First-principles data

Calculations on ZrPd (space group P4/nmm) (on the lattice of NbPd) with PBEsol yield a calculated electronic band gap of 0.00 eV.
Calculations on Ge2SnSiO8 (space group Pmmm) (-2% uniaxial strain along [001]) with HSE06 yield a calculated electronic band gap of 3.73 eV.
With PBEsol, we obtain for Mg5PdIn2 (space group I4/mmm) (+1% biaxial strain in the (001) plane) (remark: doubtful) a N(E) within ~0.2 eV of E_F of 0.334 states/eV per atom.
Calculations on tetragonal AlPd6Te (space group P4/mmm, No. 123) with PET-OMat-S (machine-learned potential) yield a heat of formation of -0.42 eV per atom.